Simulation summary

## adsorbed AlCl3 on Al-terminated Ni2Al3(10-11)
rev-vdW-DF2 results
adsorption-induced change in zero-point energy: 0.01 eV
net Bader charge of the adsorbate: -1.36 e
Δφ on adsorption at 1.21 nm² per adsorbate: 0.83 eV
upper end of the adsorbate's harmonic vibrational spectrum: 516 cm^-1